First-principles data

Mg2VRh5B2 [P4/mbm, tetragonal] / r2SCAN meta-GGA / formation enthalpy -0.59 eV atom⁻¹
BaAu2GeSe4 [I222, orthorhombic] / r²SCAN+rVV10 / static dielectric constant ε0 13.0
Ti2ZnC [P63/mmc, hexagonal] / isotropic Eliashberg theory in r²SCAN / Tc (isotropic Migdal–Eliashberg) 0.4 K
RhTaO4 [I41md, tetragonal] / r2SCAN meta-GGA / calculated Eg 1.32 eV
Sc4C2As [Cmcm, orthorhombic], wavelength: 633, thickness: 10 / DFT (PBEsol) / mean absorption cross section per unit volume of a small sphere in water at wavelengths from 400 to 700 nm 12.8 μm² per μm³ / mean absorption cross section per unit volume of a small sphere in water at wavelengths from 700 to 1350 nm 4.6 μm² per μm³ / imaginary part of the interband dielectric function averaged over 800–2500 nm 13.2
Ca2V3O8 [C2/m, monoclinic] / Boltzmann equation in the hybrid HSE06 / fractional contribution of the wave-like channel to κph at T = 300 K (BTE, HSE06 force constants) 12.45 % / mean fractional phonon linewidth ⟨Γ/ω⟩ at T = 300 K from HSE06 4.2 %
(112)-oriented Nb3Si surface [I-4, tetragonal] / r2SCAN meta-GGA / E_surf 2.42 J m-2
Sr4Ta25O40 [P2/m] / r2SCAN meta-GGA / formation enthalpy -2.71 eV atom⁻¹
Ba2GeSe2S2 [Ama2, orthorhombic], carriers: holes / HSE06 with spin-orbit coupling where it matters, averaged at 300 K, over all directions / ⟨mh*⟩ (HSE06) 1.01 m0
Sc2Fe3Ir [P63/mmc, hexagonal] / r2SCAN meta-GGA / cell volume per atom 15.2 Å³ per atom
Mg2Ni3Zn [P63/mmc, hexagonal] / r2SCAN meta-GGA / bandwidth of hyperbolic dispersion 0.00 eV / C* 16 / L* value 82 / colour coordinate a* 1 / CIE 1976 colour parameter b* 16 / smallest principal plasma frequency ħω_p 3.70 eV
ZnZrNb2O8 [C2/c, monoclinic] / HSE06 hybrid DFT / calculated direct band gap 4.99 eV / calculated E_gap with SO coupling 4.93 eV
LaTiTaO6 [Pna21] / r2SCAN meta-GGA / total magnetic moment per atom 0.00 μ_B/atom
BiMnS2Cl [Pnma, orthorhombic] / r2SCAN meta-GGA / Λ at κ_cum/κL = 0.5 (r2SCAN phonon BTE, 300 K) 17.3 nm / 4ph scattering rate Γ_4ph normalised by the total rate for heat-carrying modes at 300 K (BTE with r2SCAN force constants) 9.1 %
Mo2As3P [Cm, monoclinic] / DFT (PBEsol) / cell volume per atom 15.9 Å³ per atom
Sr2Sb [I4/mmm], (100) surface / r²SCAN+rVV10 / E_surf 0.63 J m-2